Calculated properties

With DFT (r2SCAN), we obtain for Sc3 Se1 [Pnma] a net magnetization of 0.00 Bohr magnetons per atom.
With DFT (r2SCAN), we obtain for Ge2 In1 Pd8 [Immm] an enthalpy of formation of -0.46 eV per atom.
Calculations on the (001) surface of Mo3Mn3B4 [Amm2] with DFT (r2SCAN) yield a surface formation energy of 3.03 J m-2.
Calculations on a (011) slab of Al1 Co1 Fe14 [Cmmm] with DFT (r2SCAN) yield a surface formation energy of 2.47 J m-2.
With DFT (r2SCAN), we obtain for C1 Ga1 K2 O7 P1 [P21/m] a volume of 14.5 Å³ per atom.
With r2SCANh, we obtain for O10 P3 V2 [P21/m] a net magnetization of 0.00 Bohr magnetons per atom.
Calculations on Pt1 Th3 [Cmcm] with the Boltzmann equation for a metal (on r2SCAN's electron-phonon coupling, with PBEsol's spin-orbit correction) yield an electron λ_mfp (300 K, r2SCAN, any SOC correction applied) of 3.2 nm, a phonon-limited electrical resistivity at 300 K of 57.63 μΩ cm, a r2SCAN resistivity of a square wire of width 8 nm at 300 K, including any spin-orbit correction of 54.5 μΩ cm, a Drude relaxation time at 300 K (r2SCAN, with any spin-orbit correction) of 8.1 fs, a resistivity anisotropy ρ_max/ρ_min (r2SCAN, with any spin-orbit correction) of 1.79 and a lowest principal value of ρe-ph at 300 K from r2SCAN with any correction for spin-orbit interaction of 42.88 μΩ cm.
With DFT (r2SCAN), we obtain for a (31-42) slab of ternary skutterudite Ge3Ir2Se3 a surface formation energy of 1.18 J m-2.